Simulation summary

EtOH adsorbed on GaAs(110), with one OH on each top Ga and one H on each top As (molecular adsorption, coverage 0.74 nm⁻²) was studied in r2SCAN+rVV10 (remark: the surface is metastable, as it has a lower form), where its shortest H···O hydrogen-bond distance in O-H···O, adsorbate as donor equals 1.69 angstrom and its largest change in O-H bond length on adsorption equals 0.026 angstrom. Within r2SCAN+rVV10, acetylacetone (enol) adsorbed on amorphous Ta2O5 with 4.7 OH per nm² (molecular adsorption, coverage 0.79 nm⁻²) (remark: one small patch, and a learned potential made the glass; the surface is metastable, as it has a lower form) is found to have an O-H(surf)···O hydrogen bond length (shortest, H···O) of 1.72 angstrom and a largest change in O-H bond length on adsorption of -0.021 angstrom. H2O2 on θ-TaN(0001) capped by one full layer of NH standing in for the next N layer (molecular adsorption, coverage 1.12 nm⁻²) was studied in r2SCAN+rVV10 (remark: an idealized termination), where its d_min(H···N) for O-H···N hydrogen bonds donated by the adsorbate equals 2.09 angstrom, its largest change in O-H bond length on adsorption equals 0.016 angstrom and its largest O-O bond length change upon adsorption equals 0.002 angstrom.